PET-OMat-S (machine-learned potential) run on FeCoNi2B4 in Pmm2, +3% shear strain between [100] and [010] finished: strain-induced change in total energy = 3.343 meV per atom, shear stress σ_s = 4.561 GPa
GFN1-xTB (tight binding) run on monoclinic ZrTi₅N₆ in C2/m, no. 12, uniaxially strained by +1% along [100] finished: strain-induced change in total energy = 0.983 meV per atom, applied uniaxial stress (σ > 0 for tension) = 2.805 GPa
GFN1-xTB (tight binding) run on δ′-dititanium nitride, +1% (001) biaxial strain finished: strain-induced change in total energy = 1.562 meV per atom, mean in-plane stress (negative in compression) = 1.942 GPa
SevenNet-l3i5+D3(BJ) (machine-learned potential) run on α-NaVO₂, (001) plane strained biaxially by +3%, remaining dimensions unchanged (remark: not the ground state) finished: strain-induced change in total energy = 15.92 meV per atom, mean in-plane stress (negative in compression) = 7.588 GPa
DFT-PBE run on tetragonal LaAlSi in I4₁md, no. 109, +2% (001) biaxial strain finished: strain-induced change in total energy = 7.716 meV per atom, mean in-plane stress (negative in compression) = 2.663 GPa
DFT-PBEsol run on monoclinic Zn₁₀SSe₈Te in Cm, no. 8, -1% (001) biaxial strain finished: strain-induced change in total energy = 1.888 meV per atom, mean in-plane stress (negative in compression) = -1.220 GPa
PET-OMAD-S (machine-learned potential) run on bcc tantalum, under +3.38% shear between [110] and [001] finished: strain-induced change in total energy = 2.020 meV per atom, shear stress σ_s = 1.071 GPa
PET-OMAD-S (machine-learned potential) run on orthorhombic TaNb₅P₆ in Imm2, no. 44, +2.4% (010) biaxial strain finished: strain-induced change in total energy = 14.06 meV per atom, mean in-plane stress (negative in compression) = 5.995 GPa
revPBE run on trigonal CdHgSTe in P3m1, no. 156, +0.8% (0001) biaxial strain finished: strain-induced change in total energy = 0.769 meV per atom, mean in-plane stress (negative in compression) = 0.482 GPa
PBE+D3(BJ) run on trigonal ordered MoS₁.₅Se₀.₅ in P3m1, no. 156, under uniaxial strain of +1% in the [11̄00] direction, other dimensions fixed finished: strain-induced change in total energy = 1.064 meV per atom, applied uniaxial stress (σ > 0 for tension) = 2.132 GPa
MACE-MPA-0 (machine-learned potential) run on Co2NiCu2 in R3m, -1.5% biaxial strain in the (0001) plane finished: strain-induced change in total energy = 6.211 meV per atom, mean in-plane stress (negative in compression) = -6.079 GPa
GFN1-xTB (tight binding) run on monoclinic ordered In₀.₅Ga₀.₅N in Cm, no. 8, under +3.6% shear between [100] and [010] finished: strain-induced change in total energy = 2.014 meV per atom, shear stress σ_s = 1.201 GPa
PBE+D3(BJ) run on A-lanthanum oxide, +1% (0001) biaxial strain finished: strain-induced change in total energy = 2.303 meV per atom, mean in-plane stress (negative in compression) = 2.211 GPa
CHGNet 0.3.0 (machine-learned potential) run on orthorhombic TiNiSi in Pnma, +2% biaxial strain in the (001) plane finished: strain-induced change in total energy = 2.429 meV per atom, mean in-plane stress (negative in compression) = 1.605 GPa
MACE-MPA-0+D3(BJ) (machine-learned potential) run on cubic LaSnAlTiO₆ in F4̄3m, no. 216, under uniaxial strain of +2% in the [111] direction, other dimensions fixed finished: strain-induced change in total energy = -3.016 meV per atom, applied uniaxial stress (σ > 0 for tension) = 2.343 GPa
DFT-PBEsol run on rhombohedral ordered In₀.₅Ga₁.₅O₃ in R3, no. 146, under uniaxial strain of +1.5% in the [0001] direction, other dimensions fixed finished: strain-induced change in total energy = 1.615 meV per atom, applied uniaxial stress (σ > 0 for tension) = 4.294 GPa
DFT (LDA) run on tetragonal stannous fluoride in P4₁2₁2, no. 92, uniaxially strained by -0.8% along [100] (remark: doubtful: it includes the strain energy of another functional's geometry) finished: strain-induced change in total energy = -0.725 meV per atom
PET-OMAD-S (machine-learned potential) run on Sn2GeSe3 in P-3m1, +3% biaxial strain in the (10-10) plane finished: strain-induced change in total energy = 9.865 meV per atom, mean in-plane stress (negative in compression) = 2.136 GPa
DFT-PBE run on Al2NP in P3m1, -1.2% biaxial strain in the (0001) plane finished: strain-induced change in total energy = 3.224 meV per atom, mean in-plane stress (negative in compression) = -2.740 GPa
PET-MAD-S 1.6 (machine-learned potential) run on tetragonal silver zinc tin sulfide in I4̄2m, no. 121, -1.5% (110) biaxial strain finished: strain-induced change in total energy = 3.075 meV per atom, mean in-plane stress (negative in compression) = -1.438 GPa
SevenNet-l3i5 (machine-learned potential) run on tetragonal Fe₃Co₃Zn₂C₂ in P4mm, no. 99, (001) plane strained biaxially by +2%, remaining dimensions unchanged finished: strain-induced change in total energy = 9.531 meV per atom, mean in-plane stress (negative in compression) = 6.712 GPa
DFT-PBE run on trigonal K₂NaCl₃ in P3̄m1, no. 164, +1.5% (0001) biaxial strain finished: strain-induced change in total energy = 0.511 meV per atom, mean in-plane stress (negative in compression) = 0.422 GPa
MACE-MPA-0 (machine-learned potential) run on tetragonal Mn₂Fe₂Co₁₀NiPd in I4/mmm, no. 139, -2% (001) biaxial strain finished: strain-induced change in total energy = 4.042 meV per atom, mean in-plane stress (negative in compression) = -2.931 GPa
MACE-MPA-0 (machine-learned potential) run on monoclinic InGa₃Al₂N₆ in Cm, no. 8, under uniaxial strain of +2% in the [100] direction, other dimensions fixed finished: strain-induced change in total energy = 4.511 meV per atom, applied uniaxial stress (σ > 0 for tension) = 5.949 GPa